DFT results

alpha-Al2O3 in R-3c, C on O's site next to Y on Al's site, charge -1, spin 1/2, about C1 symmetry, nucleus: O with 4 Al at 1.85 to 2.04 Å, 2.66 Å from the atom with the most spin by DD-PBE0 on HSE06 geometries -> ¹⁷O isotropic hyperfine coupling constant -21.2 MHz, ¹⁷O dipolar hyperfine coupling T (A∥ = a_iso + 2T) -5.74 MHz, ¹⁷O NQCC 2.95 MHz, spin density integrated over the atom's Voronoi cell 0.036 electrons
HfO2 in Pca21, F_O–Si_Hf complex, charge 0, spin 1/2, on the O site with 3 Hf at a mean 2.10 Å, about C1 symmetry, nucleus: O with 1 Si at 1.72 Å and 3 Hf at 2.27 to 2.33 Å, 1.72 Å from the atom with the most spin by PBEsol on HSE06 geometries (remark: this charge is never the stable one; the electron may be partly the host's own) -> ¹⁷O isotropic hyperfine coupling constant -59.2 MHz, ¹⁷O dipolar hyperfine coupling T (A∥ = a_iso + 2T) -7.49 MHz, ¹⁷O NQCC -2.76 MHz, spin density integrated over the atom's Voronoi cell 0.053 electrons